Calculated properties

compound  experimental value  method  remark  result
Nb(100) (Im3̄m)/MgTa₂O₆(100) (P4₂/mnm)  -  r2SCAN+rVV10 with HSE06 band edges  this method failed a lab check: a barrier's change between two metals on one substrate  Schottky barrier height for electrons 0.648 eV; Schottky barrier height for holes 3.80 eV
Nb(110) (Im3̄m)/LiTaO₃(112̄0) (R3c)  -  r2SCAN+rVV10 with HSE06 band edges  this method failed a lab check: a barrier's change between two metals on one substrate  Schottky barrier height for electrons 0.897 eV; Schottky barrier height for holes 4.35 eV
Cu₂SnTe₃(010) (Imm2)/RbCaF₃(110) (Pm3̄m), lattice match 4  -  r2SCAN+rVV10 with HSE06 band edges  this method failed a lab check: a barrier's change between two metals on one substrate  Schottky barrier height for electrons 3.40 eV; Schottky barrier height for holes 5.32 eV
Cu(111) deposited on KCl(110) (rock salt type)  -  r2SCAN+rVV10 with HSE06 band edges  -  Schottky barrier height for electrons 2.70 eV
PdAs₂(100) (Pa3̄)/PtGeSe(100) (Pca2₁), lattice match 2  -  r2SCAN+rVV10 with HSE06 band edges  this method failed a lab check: a barrier's change between two metals on one substrate  Schottky barrier height for electrons 0.300 eV; Schottky barrier height for holes 0.597 eV
NbIr₃(110) (Pm3̄m)/YScO₃(100) (Pnma)  -  r2SCAN+rVV10 with HSE06 band edges  this method failed a lab check: a barrier's change between two metals on one substrate  Schottky barrier height for electrons 2.60 eV; Schottky barrier height for holes 3.70 eV
Ca(111) (Fm3̄m)/AgCuS(100) (Cmcm)  -  r2SCAN+rVV10 with HSE06 band edges  this method failed a lab check: a barrier's change between two metals on one substrate  Schottky barrier height for electrons 0.690 eV; Schottky barrier height for holes 0.439 eV
Ca(110) (Fm3̄m)/AlP(110) (F4̄3m)  -  r2SCAN+rVV10 with HSE06 band edges  this method failed a lab check: a barrier's change between two metals on one substrate  Schottky barrier height for electrons 0.419 eV; Schottky barrier height for holes 1.85 eV
P63/mmc MnBi(10-11) on I4/mmm Ba2ZnN2(101)  -  r2SCAN+rVV10 with HSE06 band edges  this method failed a lab check: a barrier's change between two metals on one substrate  Schottky barrier height for electrons -0.00638 eV; Schottky barrier height for holes 1.19 eV
Cr(110) on CaF2(111) (fluorite structure)  -  r2SCAN+rVV10 with HSE06 band edges  -  Schottky barrier height for electrons 2.83 eV
CdS(0001̄) contacted by Cu  Cu on CdS: Schottky barrier for electrons = 0.5 eV (300 K, n-type)  r2SCAN with HSE06 band edges  this method failed a lab check: a barrier's change between two contacts on one III–V crystal; this method failed a lab check: a barrier's change between two nitrides or other such compounds on Si or Ge  Schottky barrier height for electrons 0.293 eV; Schottky barrier height for holes 1.87 eV
Pm-3m YMg(100) on P4/nmm AgLaOS(001), fit 2  -  r2SCAN+rVV10 with HSE06 band edges  this method failed a lab check: a barrier's change between two metals on one substrate  Schottky barrier height for electrons 0.321 eV; Schottky barrier height for holes 2.07 eV
Si(001) contacted by Nb  Nb on Si: Schottky barrier for electrons = 0.6 eV (1e+15 carriers per cm³, n-type, no sputter cleaning before Nb deposition), Schottky barrier for holes = 0.41 eV (p-type Si)  r2SCAN with HSE06 band edges  this method failed a lab check: a barrier's change between two contacts on one III–V crystal; this method failed a lab check: a barrier's change between two nitrides or other such compounds on Si or Ge  Schottky barrier height for electrons 0.300 eV; Schottky barrier height for holes 0.819 eV
monolayer α-In2Se3 (tetrahedral In down) on PdTe2  -  r2SCAN+rVV10 with HSE06 band edges  this method failed a lab check: a barrier's change between two contacts, against spectra  Schottky barrier height for electrons 0.674 eV; Schottky barrier height for holes 0.864 eV
AuSn(101̄0) (P6₃/mmc)/AgAlSe₂(110) (I4̄2d)  -  r2SCAN+rVV10 with HSE06 band edges  this method failed a lab check: a barrier's change between two metals on one substrate  Schottky barrier height for electrons 0.886 eV; Schottky barrier height for holes 1.43 eV
Ta₃AlC₂(0001) (P6₃/mmc)/LiZnP(110) (F4̄3m)  -  r2SCAN+rVV10 with HSE06 band edges  this method failed a lab check: a barrier's change between two metals on one substrate  Schottky barrier height for electrons 0.537 eV; Schottky barrier height for holes 1.32 eV
Ni₃Si(111) (Pm3̄m)/NaBiO₃(0001) (R3̄)  -  r2SCAN+rVV10 with HSE06 band edges  this method failed a lab check: a barrier's change between two metals on one substrate  Schottky barrier height for electrons -0.373 eV; Schottky barrier height for holes 3.01 eV
P63/mmc AlTi4N3(0001) on P21 HfZrO4(102) [ferroelectric hafnia (210)]  -  r2SCAN+rVV10 with HSE06 band edges  this method failed a lab check: a barrier's change between two metals on one substrate  Schottky barrier height for electrons 1.14 eV; Schottky barrier height for holes 4.58 eV
CdSe(0001̄) contacted by TaSi₂  -  r2SCAN with HSE06 band edges  this method failed a lab check: a barrier's change between two contacts on one III–V crystal; this method failed a lab check: a barrier's change between two nitrides or other such compounds on Si or Ge  Schottky barrier height for electrons -0.113 eV; Schottky barrier height for holes 1.53 eV
CuSe₂(101) (Pnnm)/AlSb(100) (F4̄3m)  -  r2SCAN+rVV10 with HSE06 band edges  this method failed a lab check: a barrier's change between two metals on one substrate  Schottky barrier height for electrons 1.25 eV; Schottky barrier height for holes 0.307 eV
Ni(001) deposited on HfO₂(101) (tetragonal zirconia structure)  Ni on HfO2: Schottky barrier for electrons = 3.4 eV (ALD film on (100) Si, internal photoemission)  r2SCAN+rVV10 with HSE06 band edges  -  Schottky barrier height for electrons 2.45 eV
TiSi₂(001) (Fddd)/InP(110) (F4̄3m)  -  r2SCAN+rVV10 with HSE06 band edges  this method failed a lab check: a barrier's change between two metals on one substrate  Schottky barrier height for electrons 0.603 eV; Schottky barrier height for holes 0.779 eV
P4/mmm CoPt(100) on F-43m TmNiSb(110)  -  r2SCAN+rVV10 with HSE06 band edges  this method failed a lab check: a barrier's change between two metals on one substrate; 4f levels left out  Schottky barrier height for electrons 0.250 eV; Schottky barrier height for holes 0.133 eV
NbIr(100) (P4/mmm)/Ag₄SiO₄(101) (P4₂/n)  -  r2SCAN+rVV10 with HSE06 band edges  this method failed a lab check: a barrier's change between two metals on one substrate  Schottky barrier height for electrons 0.237 eV; Schottky barrier height for holes 1.56 eV
Pd₂Si(112̄1) (P6̄2m)/BaSb₂O₆(112̄0) (P3̄1m)  -  r2SCAN+rVV10 with HSE06 band edges  this method failed a lab check: a barrier's change between two metals on one substrate  Schottky barrier height for electrons 1.47 eV; Schottky barrier height for holes 3.40 eV
Im-3m W(110) on F-43m GaN(110)  W on GaN: Schottky barrier for electrons = 0.8 eV  r2SCAN+rVV10 with HSE06 band edges  this method failed a lab check: a barrier's change between two metals on one substrate  Schottky barrier height for electrons 0.302 eV; Schottky barrier height for holes 2.70 eV
P-6m2 MoP(10-10) on C2/m MgV2O6(001)  -  r2SCAN+rVV10 with HSE06 band edges  this method failed a lab check: a barrier's change between two metals on one substrate  Schottky barrier height for electrons 0.863 eV; Schottky barrier height for holes 3.12 eV
NiSi(111) (Pnma)/NaMgAs(001) (P4/nmm)  -  r2SCAN+rVV10 with HSE06 band edges  this method failed a lab check: a barrier's change between two metals on one substrate  Schottky barrier height for electrons 0.832 eV; Schottky barrier height for holes 0.923 eV
Ir(111) on BeAl2O4(100) (olivine structure)  -  r2SCAN+rVV10 with HSE06 band edges  -  Schottky barrier height for electrons 5.67 eV
Ag(100) (Fm3̄m)/InBr(010) (Cmcm)  -  r2SCAN+rVV10 with HSE06 band edges  this method failed a lab check: a barrier's change between two metals on one substrate  Schottky barrier height for electrons 0.520 eV; Schottky barrier height for holes 0.786 eV
GaSb(110) contacted by Tb  -  r2SCAN with HSE06 band edges  this method failed a lab check: a barrier's change between two contacts on one III–V crystal; this method failed a lab check: a barrier's change between two nitrides or other such compounds on Si or Ge; 4f levels left out  Schottky barrier height for electrons 0.309 eV; Schottky barrier height for holes 0.228 eV
ErSb(100) (Fm3̄m)/RuIn₃(001) (P4₂/mnm)  -  r2SCAN+rVV10 with HSE06 band edges  this method failed a lab check: a barrier's change between two metals on one substrate; 4f levels left out  Schottky barrier height for electrons 0.416 eV; Schottky barrier height for holes 0.143 eV